Computed values

DFT (PBE) run on LaMnSi (P4/nmm) finished: magnetic moment = 0.62 μB/atom; vs experiment: saturation moment per atom 0.08 μB (PbFCl type)
r2SCAN meta-GGA run on Sr3Sc2O5Cl2 (I4/mmm) finished: ion-clamped dielectric constant (r²SCAN) = 3.64
r2SCAN meta-GGA run on SrCaZr2O6 (Pmc21) finished: formation enthalpy = -3.58 eV atom⁻¹
r2SCAN meta-GGA run on RhNbO4 (I4_1md) finished: ion-clamped dielectric constant (r²SCAN) = 8.65